Computed values

With r²SCAN, we obtain for Ta at the coincidence interface of Ir(111) with Ta-terminated WC-type TaN(0001) (one solute atom per 1.02 nm², matched at 16:13 surface cells, rotated by 13.9°, TaN strained by 2.7% and 2.7%) (remark: not checked against measurements; an idealized interface, with no sites tried inside the TaN; the host has moments that may be an artifact; the conductor would break within itself first) a free-surface segregation energy from a substitutional site in bulk Ir (negative if bound) (solute on the TaN fracture surface) of 3.36 eV.